Simulation summary

With vdW-DF-cx, we obtain for FePt2Mn in Pmmm (remark: not the ground state) a near-Fermi-level density of states (DOS, window half-width ≈ 0.2 eV) of 0.919 states/eV per atom, a mean Fermi speed of 3.358 10⁵ m/s, a spin polarization near the Fermi level of -30.85 % and a maximum spin magnetic moment on a single atom of 3.652 Bohr magnetons.
With r²SCAN, we obtain for WTa2Al8 in C2/m (-1% uniaxial strain along [001]) a longest center-to-vertex distance in the Al coordination polyhedron of 2.939 Å and an avg. transverse strain εT of 0.299 %.
Calculations on PdIrSrO₆ in P312, no. 149 with PET-OMat-S (machine-learned potential) yield a G_VRH of 36.51 GPa, a Hill-averaged Young's modulus of 96.38 GPa, a C11 of 179.7 GPa, a C12 of 94.15 GPa, a C13 of 56.00 GPa and a C33 of 94.22 GPa.
With SCAN+rVV10, we obtain for CdNi₄Y in F4̄3m, no. 216 (+1% (001) biaxial strain) a near-Fermi-level density of states (DOS, window half-width ≈ 0.2 eV) of 0.656 states/eV per atom.